At the harmonic transition-state theory on r2SCAN+rVV10//rev-vdW-DF2 level, the reaction CN* → C* + N* on Si-terminated tetragonal WSi2(112) (remark: the same calculation in rev-vdW-DF2 missed its lab check on barriers; a much lower path may exist) shows a base-10 logarithm of the forward reaction rate constant in s⁻¹ at 200 °C of -10.9, a base-10 logarithm of the forward reaction rate constant in s⁻¹ at 300 °C of -7.0 and a base-10 logarithm of the forward reaction rate constant in s⁻¹ at 400 °C of -4.3.
According to transition-state theory on ωB97M-V//PBE0-D3(BJ), the gas-phase reaction Ta(tBu)Cl4 → TaHCl4 + Me2C=CH2 (remark: not checked against measurements) has a log10 of the HPL rate constant k∞ in s⁻¹ at 200 °C of 2.2, a log10 of the HPL rate constant k∞ in s⁻¹ at 300 °C of 4.0 and a log10 of the HPL rate constant k∞ in s⁻¹ at 400 °C of 5.3.
According to transition-state theory on rev-vdW-DF2//r2SCAN+rVV10, the etch step Br2(g) → Br (on 1 O) + Br (on 1 Ti) (Br2 breaking its Br-Br bond) on bare rutile TiO2(110) (1.15 nm² cell) (remark: not checked against measurements; sensitive to the slab's thickness) has a log10 of the rate per empty site in s⁻¹ for gas-phase reactant at 1 Torr crossing the barrier at 25 °C of -4.5, a log10 of the rate per empty site in s⁻¹ for gas-phase reactant at 1 Torr crossing the barrier at 250 °C of -1.9, a log10 of the rate per empty site in s⁻¹ for gas-phase reactant at 1 Torr crossing the barrier at 600 °C of -0.3, a log10 of the rate constant (s⁻¹) from the adsorbed state at 25 °C of -2.8, a log10 of the rate constant (s⁻¹) from the adsorbed state at 250 °C of 3.6 and a log10 of the rate constant (s⁻¹) from the adsorbed state at 600 °C of 7.0.
According to r2SCAN+rVV10, a surface Ru atom (bonded to 9 Ru, and to N of the adsorbate; 1.1 Å below the adsorbate-free surface's top heavy atom; one of 2 alike) beside reacted Sn(NMe2)4 (split into C6H18N3Sn (on Ru) and C2H6N (on Ru)) on Ru(0001) slab with an ordered (2×2) overlayer of O adatoms in threefold hcp positions (¼ monolayer) (coverage 0.99 per nm²) (remark: other products may be lower) has a min. Ru-Ru bond distance of 2.62 angstrom, an upper end of the Ru–Ru bond-length range of 2.73 angstrom and a substrate–adsorbate bond distance d(Ru–N) of 2.26 angstrom.
According to r2SCAN-D4//ωB97X-D3(BJ), the gas-phase electron-impact dissociative ionization H<sub>2</sub>CN + e⁻ → N⁺ + CH<sub>2</sub> + 2e⁻ (parent molecule: methaniminyl radical) (remark: not checked against measurements) has a thermochemical threshold E<sub>th</sub>(0 K) of 21.03 eV.
At the transition-state theory on r2SCAN+rVV10 level, H2 adsorbed on a full inhibitor layer of acetylacetone (enol) (bound by Hacac + OH* → C5H7O2* + H2O; 3.3 per nm²) on amorphous HfO<sub>2</sub> with 6.7 OH per 100 Å² of surface (1.19 nm² cell, gas at 10 Pa) (remark: this method missed its lab check on layers' densities and losses; one patch of a glass that a learned potential made) shows a log₁₀ of the equilibrium fractional surface coverage of the undissociated molecule at 250 °C, reactions excluded of -8.1.
At the r²SCAN level, TaN (No. 187) (WC-type structure, in uniaxial strain normal to (0001), lateral lattice held) (remark: not checked against measurements; approximate; only a few wavevectors were tested) shows a σ<sub>true</sub> at first loss of stability (by phonon softening) of 84.4 GPa and a nominal tensile strain at the onset of instability of 14.6 %.
At the GGA-PBEsol level, BaGe<sub>3</sub> (No. 194) (r2SCAN structure) shows a (ρ₀λ)_a, constant mean free path of 41.9 ×10⁻¹⁶ Ω m², a ρ₀λ product along c (constant mean free path approximation) of 8.06 ×10⁻¹⁶ Ω m² and a ρ<sub>0λ</sub> from the directionally averaged conductivity in the constant-mean-free-path approximation of 17.5 ×10⁻¹⁶ Ω m².
At the r²SCAN level, a C vacancy near the interface of SiO2 on the polar faces of 4H-SiC (5.8 Å into the 4H-SiC from interface 2, the C face, (000-1), of 4H-SiC against SiO2, at a site bonded to 4 Si, Fermi level at the VBM of 4H-SiC, against graphite) (remark: one site in one model; not checked against measurements) shows an E<sub>form</sub>(q = +2) of 2.41 eV, an E<sub>form</sub>(q = +1) of 3.57 eV, an E<sub>form</sub>(q = 0) of 4.99 eV, an E<sub>form</sub>(q = -1) of 7.21 eV and an E<sub>form</sub>(q = -2) of 9.48 eV.
At the RPBE on r2SCAN geometries level, Mo substituting for Ta at the (0001) stacking fault in TaSi<sub>2</sub> (No. 180) (with a shift of 1/6[2-1-10]) (remark: not checked against measurements) shows an E<sub>seg</sub> at the site nearest the fault plane, negative for binding of 0.044 eV and a minimum segregation energy among sites near the fault, negative if attractive of -0.043 eV.
According to transition-state theory on optB88-vdW//r2SCAN+rVV10, the reaction [C2H3O2]* + Ru(dmbd)(CO)3 → [C2H3O2]Ru(dmbd)(CO)2* + CO (Ru(dmbd)(CO)3 = tricarbonyl(2,3-dimethylbutadiene)ruthenium) at a full inhibitor layer of acetic acid (bound by AcOH + OH* → C2H3O2* + H2O; 3.4 per nm²), less one molecule per cell, on amorphous SiO<sub>2</sub> with 4.1 OH per 100 Å² of surface (1.45 nm² cell, gas at 10 Pa) (remark: not checked against measurements; an unconfirmed saddle; one patch of a glass that a learned potential made; the slab has a lower form; with estimated vibrations) has a k<sub>B</sub> T² d ln k/dT for the reaction from the adsorbed state at 250 °C of 1.73 eV, a log10 of the rate constant from the adsorbed state in s⁻¹ at 250 °C of -2.7, a log10 of the reverse rate constant in s⁻¹ at 250 °C of 8.5 and a log10 of the reactive uptake coefficient at 250 °C of -12.9.
According to LDA, polar o-ZrO<sub>2</sub> with 6.25% of the cations replaced by Ti (clamped to the polar phase's (111) plane at -2% biaxial strain, in its own lowest orientation, one quasi-random Zr30Ti2O64 cell) (remark: not checked against measurements) has a shortest lattice parameter of the pseudocubic cell of 4.964 angstrom, a b<sub>pc</sub> (a<sub>pc</sub> ≤ b<sub>pc</sub> ≤ c<sub>pc</sub>) of 4.973 angstrom and a longest edge of the pseudocubic cell of 5.156 angstrom.
At the harmonic transition-state theory on RPBE//rev-vdW-DF2 level, BO* → B* + O* on Mo(321) shows a base-10 logarithm of the forward reaction rate constant in s⁻¹ at 200 °C of 4.1, a base-10 logarithm of the forward reaction rate constant in s⁻¹ at 300 °C of 5.6, a base-10 logarithm of the forward reaction rate constant in s⁻¹ at 400 °C of 6.7 and a common logarithm of the rate constant of the back reaction in s⁻¹ per site, at 300 °C and unit coverages of 6.7.
At the GGA-PBEsol level, the anatase polymorph of TiO<sub>2</sub> with 1 La and 1 V incorporated substitutionally at Ti sites for every 8 formula units (lowest arrangement found, stress-free, space group P1, the ideal anatase cell's axes a ≤ b) (remark: the same calculation in PBEsol on the r2SCAN+rVV10 structure missed its lab check; functionals give different space groups) shows an ion-clamped dielectric constant in the a direction of 6.12, a clamped-ion permittivity along the b axis of 6.13 and a high-frequency relative permittivity parallel to the c axis of 5.45.
At the BEEF-vdW on rescaled rev-vdW-DF2 geometries level, the Cl_Ta defect 2.2 Å below the Ta(110) surface (Cl relaxes off the site) (remark: the same calculation in rev-vdW-DF2 missed its lab check on pure metals) shows an energy to replace one tantalum atom with chlorine, referred to gaseous HCl less half a molecule of H<sub>2</sub> and to solid tantalum of 2.91 eV and a solute segregation energy (zero at the corresponding site 4.6 Å deep, negative where this site is more stable) of 0.26 eV.
According to LC-ωPBE-D3(BJ)/SMD//B3LYP-D4, the scission by HF(aq) with H<sub>3</sub>PO<sub>4</sub>(aq) of the Si–N bond in the Si(NHSiH<sub>3</sub>)<sub>3</sub>-NH<sub>2</sub> cluster model of SiN_x (3 further explicit waters, etchant at 1 mol/L, its parts already together, associative path) (remark: this method missed its lab check) has a free energy of adduct intermediate IM3 with respect to the isolated reactants at 25 °C of -61.1 kJ mol⁻¹, a Gibbs free energy of the fourth transition state (Si-O bond cleavage) relative to the separated reactants at 25 °C of -17.1 kJ mol⁻¹, a G<sub>rel</sub> of the 4th intermediate (adduct, 25 °C, separated reactants as reference) of -57.0 kJ mol⁻¹, a ΔG(TS5) vs. separated reactants (H transfer, 25 °C) of -42.9 kJ mol⁻¹, a Gibbs energy change from the separated reactants to the fifth intermediate (adduct) at 25 °C of -40.7 kJ mol⁻¹ and a G(TS6, Si-N breaking) − G(separated reactants) at 25 °C of -16.3 kJ mol⁻¹.